Simulation summary

## Pd2AgAs (Cmcm, #63)
DFT (r2SCAN) results
interband contribution to ε2 at 3 eV: 12
interband contribution to ε2 at 5 eV: 6.8